{"formula": "bare Mo(110) as against amorphous SiO2 with 4.1 × 10¹⁴ OH/cm²", "case": "initial uptake of bis(diethylamino)silane after the inhibitor aniline (100 Pa; a layer with a one-molecule gap in each cell wherever it stays), under 10 Pa of precursor", "xc": "transition-state theory on optB88-vdW//r²SCAN+rVV10 (no better than guessing on published processes)", "remark": "r2SCAN+rVV10 missed its lab check on sticking probabilities; first steps on ideal surfaces, not a film's selectivity; one patch of a glass that a learned potential made; the reference surface relaxed to a lower form; the slab has a lower form; this approach missed its lab check on selectivity; uptake on Mo(110) may be too high", "log10 of the ratio of the uptake rate on Mo(110) to that on SiO2 at 150 °C": 0.0, "log10 of the ratio of the uptake rate on Mo(110) to that on SiO2 at 250 °C": 0.0, "log10 of the ratio of the uptake rate on Mo(110) to that on SiO2 at 350 °C": 0.3}